Ta2AuAl (I4/mmm, #139) was studied in SevenNet-l3i5 (machine-learned potential), where its bulk modulus equals 197 GPa.